First-principles data

trigonal Sc₂Hf₃N₄ (space group P-3m1); DFT-PBEsol; compression modulus: 209 GPa
hexagonal Mn₅Ge₃ (space group P6₃/mcm); r2SCAN+rVV10; compression modulus: 115 GPa
MoNi2Ir (space group Pnma); DFT-r2SCAN; compression modulus: 286 GPa
high-pressure clinoenstatite (MgSiO3) (space group C2/c); r2SCAN+U; compression modulus: 121 GPa [expt.: bulk modulus 104 GPa (clinoenstatite HP-C2/c, high-pressure phase)]
tetragonal LaRh₂Al₂ (space group P4/nmm); DFT-r2SCAN; compression modulus: 119 GPa
YNi4Ge2 (space group P42/mnm); DFT-r2SCAN; compression modulus: 155 GPa
tetragonal NiGaSn (space group I4/mmm); DFT-r2SCAN; compression modulus: 101 GPa
rhombohedral Mg₈FeAl₁₅O₃₂ (space group R-3m); DFT-r2SCAN; compression modulus: 199 GPa
orthorhombic PdCuZn₃ (space group Pnma); DFT-r2SCAN; compression modulus: 136 GPa
freieslebenite (AgPbSbS₃); DFT-r2SCAN; compression modulus: 32 GPa
Ag7Al (space group P4/mmm); DFT-r2SCAN; compression modulus: 107 GPa
tetragonal Cu₈Au (space group I4/mmm); DFT-r2SCAN; compression modulus: 163 GPa